DFT results

Task: estimate the SCAN result for cobalt tetraphosphide (Immm, orthorhombic) (under 3 GPa pressure).
Answer: calculated bandgap energy 0.0 eV

Q: What does rSCAN give for AuCu3-type ThSn3 (Pm-3m) (-3% biaxial strain in the (001) plane)?
A: The calculated bandgap energy is 0.0 eV.
When unstrained ThSn3 (L1_2, Pm-3m) is measured, the band gap is 0 eV (a metal, no gap).

Task: estimate the PBEsol result for ZrGe2 (Cmcm) (+3.6% uniaxial strain along [100]).
Answer: calculated bandgap energy 0.0 eV
Experiment gives unstrained ZrGe2 (oC12 (ZrSi2), Cmcm) a band gap of 0 eV (a metal, no gap).

Q: What does GW (G0W0@PBE) give for cuprous oxide (Pn-3m, cubic) (+1.6% biaxial strain parallel to (001))?
A: The calculated bandgap energy is 1.0 eV.
In experiments on unstrained Cu2O (Pn-3m), the band gap is 2.1 eV (direct).

Q: What does PBE0 give for Cu3In2GaSe6 (P-4m2) (+1% biaxial strain in the (001) plane, other dimensions held)?
A: The calculated bandgap energy is 1.4 eV.

Task: estimate the PBE0@PBE result for ordered W0.5Mo0.5O3 (P4cc, tetragonal).
Answer: calculated bandgap energy 3.1 eV

Q: What does HSE06@PBE give for β-lithium nitride?
A: The calculated bandgap energy is 2.3 eV.
In the lab, Li3N (P6/mmm) shows a band gap of 2.2 eV (300 K).

Q: What does PBE give for ordered Sn0.5Si0.5O2 (Fmmm, orthorhombic) (under 6 GPa pressure) (remark: doubtful)?
A: The calculated bandgap energy is 2.7 eV.

Q: What does PW91 give for ordered Hf0.5Zr0.5O2 (Cm, monoclinic)?
A: The calculated bandgap energy is 4.6 eV.

Q: What does PBEsol give for Ti3Mo5N8 (Pmm2, orthorhombic) (uniaxially strained by +1.5% along [001])?
A: The calculated bandgap energy is 0.0 eV.

Q: What does WC give for Y2Sc3N5 (C2/m) (+2.4% shear strain between [001] and [010])?
A: The calculated bandgap energy is 0.0 eV.

Q: What does r2SCAN give for alpha-bismuth telluride?
A: The calculated bandgap energy is 0.0 eV.
In the lab, it shows a band gap of 0.13 eV (298 K).